## amorphous In-Ga-Zn oxide (In:Ga:Zn = 3:2:1), In atom (bonded to 5 O; 2.67 Å from the defect) at an O vacancy (charge +2; the missing O was bonded to 4 In; nearest metals In at 2.4 Å, In at 2.4 Å, In at 2.6 Å, In at 2.7 Å and Ga at 3.3 Å)
HSE06 on r²SCAN geometries results
remark: such values missed their lab check, which had only other elements; a learned potential made the glass; includes a lasting rearrangement of the glass
QCC C_Q for In-115: 191 MHz

## SiCl4 adsorbed on an IrSi(011) slab (axes b < a < c), Si-terminated and precovered with 7.6 Cl per nm², A = 1.57 nm²
rev-vdW-DF2 results
internal Cl-Si bond length of the adsorbate: 2.04 Å

## α-cristobalite SiO2(101) with 4.9 single silanols per nm², band of the Si-O stretch of OH bonded to Si (mixed with the motion of the slab's own bonds; one mode per cell) at the reacting site before the step O-MoCl4* + H2S → O-MoCl3(SH)* + HCl (earlier: MoCl5 binds at O-H and loses Cl as HCl), 1.6 nm² cell
PBEsol results
remark: such values missed their lab check in r2SCAN+rVV10
harmonic wavenumber: 890 cm-1

## reaction Rh(EtCp)(cod)* + H* → Rh(cod)* + EtCpH* on Rh(100), EtCpH: 1-ethylcyclopentadiene, cod: 1,5-cyclooctadiene
RPBE//rev-vdW-DF2 results
remark: this method puts whole depositions too far uphill; an adsorbed state has a lower form, perhaps behind a barrier
reaction energy at infinite separation of the adsorbed species: -1.34 eV

## Te substituting for Cu at the Σ9 (221)[1-10] symmetric tilt grain boundary in fcc Cu, areal density of 1 Te per 0.39 nm² of interface, extension normal to the interface at 0 K, in-plane cell vectors frozen, 80-site bicrystal, minimum width 5.1 Å, interfaces 12 Å apart, strain relative to the Te-free bicrystal length, tensile stress positive
RPBE results
remark: not fully relaxed
σnn(ε = 21%): 4.9 GPa

## hydrogenated amorphous silicon-carbon alloy (a-SiC:H) with 42 at.% H (model composition Si40C44H60), reaction Si-Si + H2S → Si-SH + H-Si of one molecule with one Si-Si bond, single representative site, bond length 2.31 Å, nearest neighbors 1 H, 2 C and 1 Si for the attacked Si and 2 C and 2 Si for the leaving Si, whose other bonds lie at 103°, 113° and 114° to the breaking bond
r²SCAN+rVV10 results
remark: this method missed its lab check on reaction energies; the glass is a bond-switching model
reaction energy ΔE referenced to the isolated molecule and the bare glass, negative if favorable: 1.06 eV

## Ga vacancy near the interface of coherently strained Al0.5Ga0.5N on GaN(0001), d = 1.6 Å from interface 1 into Al0.5Ga0.5N, the Ga face (0001) of GaN against Al0.5Ga0.5N, 4-fold N coordination
r2SCAN results
remark: one site in one model; one charge is only metastable; the defect moves or rebonds away from this site; the same calculation in HSE06 missed its lab check
(+3/0) charge transition level above the VBM of GaN: -0.03 eV

## c-BAs, carbon-carbon pair (C_As–C_As), charge 0, Cs symmetry, atom: the defect's C with the longer distance to its nearest B, with 3 B as neighbours
r2SCAN results
remark: the structure may be metastable in r2SCAN; a nearby empty level may soften the modes too much; further local modes may be missing
ωE (stiffest axis, all other atoms clamped): 734 cm-1
middle principal Einstein frequency of the atom with the rest of the lattice held fixed: 725 cm-1
single-atom vibrational frequency in the softest direction with all other atoms frozen: 538 cm-1

## hexagonal VN in P-6m2, iridium-for-vanadium substitution (Ir_V), element-rich limits at μi = μi(pure element) or where a vacancy formation energy reaches zero, other compounds neglected
RPBE on r²SCAN geometries results
remark: not checked against measurements
defect formation energy of dissolved Ir, V-rich chemical potentials, bulk Ir reference: 4.90 eV
defect formation energy of dissolved Ir, N-rich chemical potentials, bulk Ir reference: 2.95 eV

## cubic BN in F-43m, magnesium-hydrogen pair (Mg_B–H_i), charge +1, spin 1/2, about Cs symmetry, nucleus: N with 3 B at 1.50 to 1.52 Å and 1 Mg at 1.83 Å, 2.99 Å from the atom with the most spin, mean of 2 alike
r²SCAN on HSE06 geometries results
remark: probably depends on the cell's size
¹⁴N quadrupole coupling constant e²qQ/h: -2.99 MHz
Voronoi spin population of the atom: 0.047 electrons

## In-Ga-Zn oxide (amorphous, 5:1:3 metal atomic ratio), O atom (bonded to 3 In and 1 Zn; to 4 In and 1 Zn without the defect; 3.33 Å from the defect) at an O vacancy holding two H (charge +2; as one H on metal and a hydroxyl; the missing O was bonded to 2 In and 2 Zn; nearest metals In at 1.9 Å, Zn at 2.1 Å, Zn at 2.2 Å, In at 2.6 Å and Zn at 3.7 Å)
r2SCAN results
remark: such values missed their lab check; a learned potential made the glass
¹⁷O NMR quadrupolar coupling parameter C_Q: 2.97 MHz
quadrupole asymmetry parameter η: 0.42

## As_Si substitution at a Si dangling-bond site with two N and one O neighbours, near the Si2N2O/Si(001) interface, depth in a-Si2N2O = 3.4 Å, relative to interface 2
TASK results
remark: one site in one model; one charge is only metastable; the same calculation in HSE06 missed its lab check
thermodynamic transition level ε(0/-1) relative to the Si valence band maximum: 1.81 eV

## wurtzite AlN in P63mc, carbon-calcium pair (C_N–Ca_Al), charge +1, spin 1/2, about Cs symmetry, nucleus: Al with 4 N at 1.85 to 1.91 Å, 1.91 Å from the atom with the most spin, mean of 2 alike
HSE06 results
remark: this charge is never the stable one
Voronoi spin population of the atom: -0.005 electrons
integrated s spin density inside the atomic PAW sphere: -0.003 electrons
net p-electron spin within the atom's projector augmented-wave sphere: -0.006 electrons
d-orbital spin population in the atom's PAW sphere: 0.003 electrons

## AlCpCl2 adsorbed on Al-terminated NiAl(100)
detailed balance with unit sticking on rev-vdW-DF2 results
remark: this method missed its lab check on binding energies; an adsorbate's ring lies on the surface, and has nearly left its metal; some starts fell apart, so it may be short-lived
log10 of the thermal desorption rate constant k_des in s⁻¹ at 200 °C: -15.6
log10 of the thermal desorption rate constant k_des in s⁻¹ at 300 °C: -9.6
log10 of the thermal desorption rate constant k_des in s⁻¹ at 400 °C: -5.3

## diffusion of the pair of substitutional W and a vacancy on Cu sites along the (211) twin boundary in θ-CuAl2
RPBE results
remark: not checked against measurements; the defect's lowest form includes an antisite, and might come apart; a path might leave an antisite behind; may depend on the cell's width; a lower path may exist
migration energy barrier in the [01-1] direction: 1.61 eV
migration barrier in the plane, perpendicular to [01-1]: 1.61 eV
minimum migration barrier over directions, relative to the bulk value: 0.78 eV
migration barrier in the easiest direction minus the bulk's, plus the segregation energy: -0.29 eV

## Co(tmeda)Cl2 adsorbed on Si-terminated CoSi2(111) precovered with 8.1 H per nm², 1.49 nm² cell, tmeda: tetramethylethylenediamine
r²SCAN+rVV10//rev-vdW-DF2 results
remark: the same calculation in rev-vdW-DF2 missed its lab check on clean surfaces; an adsorbed state may be short-lived; it may split as it lands; the layer has a lower arrangement that the search missed
adsorption energy E_ads (negative = bound): -2.17 eV